Simulation summary

transition-state theory on r2SCAN+rVV10 predicts that the reaction N-H* + HfCp(NMe2)3 → N-Hf(C5H5)(NMe2)2* + HNMe2 (HfCp(NMe2)3 = (cyclopentadienyl)tris(dimethylamido)hafnium) at a full inhibitor layer of benzotriazole (bound by benzotriazole + NH2* → C6H4N3* + NH3; 3.4 per nm²) on amorphous Si3N4 with 4.3 NH2 and 4.3 NH per nm² (1.16 nm² cell, gas at 10 Pa) (remark: not checked against measurements; from a constrained structure, not a true saddle; its edge-sharing tetrahedra may be unusually reactive; one patch of a glass that a learned potential made; the slab has a lower form; with estimated vibrations) has a base-10 logarithm of the Arrhenius A factor for reaction from the adsorbed precursor state in s⁻¹ at 250 °C of 11.0 and a log10 of the first-order rate constant for reaction of the adsorbed species, in s⁻¹, at 250 °C of -41.2.